Calculated properties

1. gaseous Ga(acac)3, name: tris(acetylacetonato)gallium: G0W0@ωB97X-D3(BJ)//ωB97X-D3(BJ) (remark: not checked against measurements) BE of occupied level 32 (levels counted from the highest, degeneracies grouped) 31.6 eV